Simulation summary

fluorinated (101) surface of anatase TiO2 carrying 5.2 terminal (singly bonded) and 5.2 bridging F per nm², C atom (bonded to 3 H and C; C-C 1.49 Å) of intact adsorbed acetylacetone (enol), surface concentration Γ = 0.86 nm⁻² by PBEsol ΔSCF on r2SCAN+rVV10 geometries (remark: not checked against measurements; a bond of the surface opens) => shift in carbon 1s binding energy from that of carbon bonded to 3 H and one C and lying 1.50 Å from its heavy neighbour in gaseous acetylacetone (Hacac) 0.55 eV
orthorhombic antipolar HfO2 (space group No. 61, Pbca) containing aluminum on 6.25% and tungsten on 3.12% of its cation sites, cell and ions relaxed to zero stress, single Hf29Al2WO64 SQS cell by r2SCAN+rVV10 => ECN of Al 5.4, average first-shell bond length of Al 1.963 Å, ECN of Hf 6.8, average first-shell bond length of Hf 2.130 Å, ECN of W 6.5, average first-shell bond length of W 1.970 Å